DFT results

At the vdW-DF2 level, a free-standing 2D crystal of MgZnBi shows an electron work function of 4.6 eV.
At the rMS-RPBEl level, the (111) RhIn2 surface in No. 225 (14.5 Å film) shows an electron work function of 3.9 eV.
According to DFT-PBEsol, a (010) film of WIrCo2 (about 9 Å thick ({10-10} on the underlying hexagonal axes)) has an electron work function of 5.2 eV.
At the r2SCAN+SOC level, the (100) surface of SrPtCuAs2 in P4/nmm (4.3 Å film) shows an electron work function of 3.6 eV.
At the DFT-r2SCAN level, the (001) SrPdIn surface in No. 62 (8.5 Å film) shows an electron work function of 2.6 eV.
According to DFT (LDA), a (100) thin film of Ru4Ir4Co (about 8 Å thick (on the ordered crystal's own axes), with Pt for the outermost Ir) (remark: doubtful) has an electron work function of 4.9 eV.
At the r2SCAN+rVV10 level, the (001) ScTiSi surface in No. 129 (14.3 Å film) shows an electron work function of 3.2 eV.
According to DFT-PBEsol, the (11-20) surface of SrCuAs in P-6m2 (10.4 Å film) has an electron work function of 3.4 eV.
At the DFT (LDA) level, a (110) thin film of Ni2CuSb (about 10 Å thick, with Au for the outermost Cu) shows an electron work function of 4.9 eV.
According to DFT-r2SCAN, a (101) film of Nb8Ru (about 9 Å thick ({310} on the underlying cubic axes)) has an electron work function of 3.7 eV.
At the DFT-r2SCAN level, the (100) MgNb2Ir2 surface in No. 127 (15.3 Å film) shows an electron work function of 4.2 eV.
According to WC, the (100) surface of TiPtSi2 in Pmn21 (4.0 Å film) has an electron work function of 4.7 eV.
At the DFT (LDA) level, the (11-20) surface of TiAuAl in P63/mmc (4.4 Å film) shows an electron work function of 4.8 eV.
According to optB88-vdW, the (100) MgYSc surface in No. 129 (6.7 Å film) has an electron work function of 2.5 eV.
At the BLYP level, the (010) Ru3Ga2Al surface in No. 65 (12.7 Å film) shows an electron work function of 4.1 eV.
According to DFT-r2SCAN, the (10-10) CaIrSn surface in No. 189 (6.2 Å film) has an electron work function of 3.1 eV.
At the DFT-PBEsol level, the (010) titanium monosilicide surface in No. 63 (14.0 Å film) shows an electron work function of 3.6 eV.
According to DFT-PBEsol, the (11-20) SrMg2Pt surface in No. 160 (6.9 Å film) has an electron work function of 2.8 eV.
At the DFT-r2SCAN level, the (10-10) VCu2 surface in No. 191 (14.3 Å film) shows an electron work function of 5.1 eV.
According to TM, the (100) Mg4RhNi surface in No. 97 (6.2 Å film) has an electron work function of 3.5 eV.
At the r2SCAN+SOC level, the (11-20) Ta2Nb2CN3 surface in No. 164 (4.6 Å film) shows an electron work function of 4.1 eV.
According to optPBE-vdW, the (10-10) RuCoNi2 surface in No. 166 (5.1 Å film) has an electron work function of 4.9 eV.
At the DFT-HSE06 level, the (11-20) surface of La2Pd2SiAs in P-6m2 (10.7 Å film) shows an electron work function of 3.8 eV.
According to DFT-r2SCAN, the (110) Ti3MoGa2 surface in No. 123 (4.5 Å film) has an electron work function of 4.7 eV.